First-principles data

compound, symmetry, theory, result
triclinic C11H9ClN2O4, P-1, r2SCAN+rVV10, avg. Bader charge (C) 0.12 e; avg. Bader charge (H) 0.09 e; avg. Bader charge (O) -0.55 e; avg. Bader charge (N) 0.17 e; avg. Bader charge (Cl) -0.23 e
tetragonal Sr2InSn2, P4/mnc, r2SCAN meta-GGA, avg. Bader charge (Sr) 1.33 e; avg. Bader charge (In) -0.38 e; avg. Bader charge (Sn) -1.14 e
tetragonal Ti3Rh2Zn, P4/mmm, r2SCAN meta-GGA, avg. Bader charge (Ti) 1.35 e; avg. Bader charge (Rh) -1.55 e; avg. Bader charge (Zn) -0.96 e
orthorhombic TiMn2Ir3, Cmmm, r2SCAN meta-GGA, avg. Bader charge (Ti) 1.63 e; avg. Bader charge (Mn) 0.93 e; avg. Bader charge (Ir) -1.16 e
ZrTi6Mo2, P-3m1, r2SCAN meta-GGA, avg. Bader charge (Zr) 0.31 e; avg. Bader charge (Ti) 0.36 e; avg. Bader charge (Mo) -1.24 e
tetragonal YScSb, P4/nmm, r2SCAN meta-GGA, avg. Bader charge (Y) 1.46 e; avg. Bader charge (Sb) -2.25 e
C8H16Cl2O2Pt, C2/c, r2SCAN+rVV10, avg. Bader charge (Pt) 0.51 e; avg. Bader charge (H) 0.06 e; avg. Bader charge (C) 0.25 e; avg. Bader charge (O) -1.15 e; avg. Bader charge (Cl) -0.60 e
Mn4AuGeC2, P-6m2, r2SCAN meta-GGA, avg. Bader charge (Mn) 0.96 e; avg. Bader charge (Au) -0.64 e; avg. Bader charge (Ge) -0.46 e; avg. Bader charge (C) -1.38 e